DFT results

formula; case; method; remark; ⁷¹Ga NMR quadrupolar coupling parameter C_Q [MHz]
amorphous InGaO_x (In/Ga = 1/5); "Ga atom (bonded to 5 O; 3.74 Å from the defect) at an O vacancy (charge +2; the missing O was bonded to 1 In and 2 Ga; nearest metals Ga at 1.7 Å, Ga at 2.3 Å, In at 2.5 Å, Ga at 3.0 Å and Ga at 3.2 Å)"; LAK on r2SCAN geometries; "such values missed their lab check; a learned potential made the glass"; 15.8